First-principles data

amorphous HfO2 surface bearing 6.7 OH groups per nm², reaction O-H* + Ge2H6 → O-GeH3* + GeH4, 1.19 nm² cell, gas at 10 Pa by transition-state theory on rev-vdW-DF2//r²SCAN+rVV10 (remark: this method missed its lab check on sticking probabilities; a higher saddle may lie on the way; an approximate top, which may be no true saddle; one patch of a glass that a learned potential made) -> Arrhenius activation energy of the reaction from the adsorbed state (250 °C) 0.95 eV, log10 of the rate constant of the reaction from the adsorbed state in s⁻¹ (250 °C) 1.8, log10 of the reverse rate constant in s⁻¹ (250 °C) 3.3, log10 of the reaction probability per collision (250 °C) -9.9
clean TiN (100) facet, reaction [C2H3O2]* + Ru(cymene)(chd) → [C2H3O2]Ru(cymene)* + chd (Ru(cymene)(chd) = (1,3-cyclohexadiene)(p-cymene)ruthenium) at a full inhibitor layer of acetic acid (bound by AcOH → C2H3O2* + ½ H2; 5.6 per nm²), less one molecule per cell,, 1.78 nm² cell, gas at 10 Pa by transition-state theory on r²SCAN+rVV10 (remark: not checked against measurements; a higher saddle may lie on the way; a spectator ligand has slipped on or left its metal; from a constrained structure, not a true saddle; with estimated vibrations) -> log10 of the net rate per site in s⁻¹, ignoring competing reactions (150 °C) -35.5, log10 of the net rate per site in s⁻¹, ignoring competing reactions (250 °C) -29.2, log10 of the net rate per site in s⁻¹, ignoring competing reactions (350 °C) -24.9
α-cristobalite SiO2(101) with 4.9 Si-H per nm², reaction Ru(PhEt)(Et-chd) → RuC16H22(H)* (in which its Ru-C bond parts, with what it took from the surface in brackets; Ru(PhEt)(Et-chd) = (1-ethyl-1,4-cyclohexadiene)(ethylbenzene)ruthenium), 1.63 nm² cell by r²SCAN+rVV10 -> Bader charge of the reacting Si atom at the transition state 3.23 e, Bader charge of the reacting H atom at the transition state -0.71 e, Bader charge of the reacting Ru atom at the transition state 0.52 e